Computed values

formula	symmetry	theory	remark	ω_max(Γ) [cm⁻¹]
tetragonal Cd₅S₄Te	I4̄m2, no. 119	LDA	without LO-TO splitting	284